Simulation summary

Si10TaW4 (I4/mmm) by DFT (r2SCAN) => DOS at the Fermi level 0.14 per eV per atom
Li6Nb2O11Sr3 (Pmma) by r2SCAN with spin–orbit coupling => SOC-corrected r2SCAN band gap 4.11 eV
Au3Pd4Sc (I4/mmm) by DFT (r2SCAN) => occupation n_3d per Sc atom 1.7, scandium 3d band centre (filled states only, Fermi level at zero) -3.04 eV, occupation n_4d per Pd atom 9.4, palladium 4d band centre (filled states only, Fermi level at zero) -2.69 eV, occupation n_5d per Au atom 9.7, gold 5d band centre (filled states only, Fermi level at zero) -4.41 eV
BaPd9Sc2 (R-3m) by DFT (r2SCAN) => Vzz at the Ba nucleus 4.61 ×10²¹ V/m², (Vxx − Vyy)/Vzz at the Ba site 0.00, absolute value of the nuclear quadrupole coupling constant of barium 26.3 MHz, highest Ba NQR frequency 13.2 MHz, Vzz at the Sc nucleus 0.50 ×10²¹ V/m², (Vxx − Vyy)/Vzz at the Sc site 0.00
GeV2S4 (C2/m) by DFT (r2SCAN) => average atomic basin volume of germanium from Bader analysis 15.6 Å3, average atomic basin volume of vanadium from Bader analysis 9.7 Å3, average atomic basin volume of sulfur from Bader analysis 23.2 Å3
RbBe2PH2 (Cmcm) by DFT (r2SCAN) => average atomic basin volume of rubidium from Bader analysis 29.0 Å3, average atomic basin volume of beryllium from Bader analysis 2.1 Å3, average atomic basin volume of phosphorus from Bader analysis 38.4 Å3, average atomic basin volume of hydrogen from Bader analysis 12.9 Å3
Sr2PtZn7 (P-4m2) by DFT (r2SCAN) => L* 88, CIELAB a* -1, CIE b* 10, CIELAB chroma C* 10
Br8Cd2KMn (P-1) by r2SCAN+U+rVV10 => effective density of states in the valence band at 300 K 9.3e+19 per cm³, splitting between the top valence band and the next same-spin band 0.03 eV, E_VBM − E_VBM(opposite spin) 0.18 eV
Ca2Ge4Ni3Ru (P-4m2) by DFT (r2SCAN) => L* 79, CIELAB a* 0.00, CIE b* 12, CIELAB chroma C* 12
O8P2W (P-3m1) by r2SCAN+rVV10 shifted to the HSE06 gap => direct optical absorption onset E_onset at 1 μm⁻¹ 3.11 eV, calculated absorption onset energy minus bandgap 0.01 eV, direct optical absorption onset E_onset at 10 μm⁻¹ 3.46 eV, 589 nm absorption coefficient due to k-conserving transitions 0.00 per μm, photovoltaic efficiency limit of a 0.5 μm film from direct optical transitions 3.2 %
Sr3Cr(BO3)3 (R-3) by r2SCAN+U => net magnetization 0.19 Bohr magnetons per atom
Br8Fe2LiTl (C2/m) by r2SCAN+U+rVV10 => hole effective mass at 15° from [10−1] 3.6 mₑ, effective mass of holes in the b direction 4.3 mₑ, hole effective mass at 7° from [101] 5.7 mₑ